First-principles data

Crystal	Symmetry	System	Method	Remark	Result
wurtzite-derived Mg2PN3	-	missing magnesium atom	r2SCAN with HSE06 band edges	further charges may be stable	(-/2-) charge transition level above the VBM 1.61 eV; (-/2-) charge transition level below the CBM 3.45 eV
perovskite YLaO3	-	magnesium replacing yttrium	HSE06 hybrid DFT	-	(2+/+) charge transition level above the VBM 0.53 eV; (2+/+) charge transition level below the CBM 5.80 eV; (+/-) charge transition level above the VBM 1.10 eV; (+/-) charge transition level below the CBM 5.23 eV
ordered In0.5Al0.5P	P-4m2	missing aluminum atom	HSE06 hybrid DFT	further charges may be stable	(3+/+) charge transition level above the VBM 0.33 eV; (3+/+) charge transition level below the CBM 1.94 eV; (+/3-) charge transition level above the VBM 1.31 eV; (+/3-) charge transition level below the CBM 0.96 eV
Ag2Ga2Te3Se	C2	Ag on Ga's site	r2SCAN+rVV10 with HSE06 band edges	-	(0/-) charge transition level above the VBM 0.17 eV; (0/-) charge transition level below the CBM 1.08 eV; (-/2-) charge transition level above the VBM 0.49 eV; (-/2-) charge transition level below the CBM 0.77 eV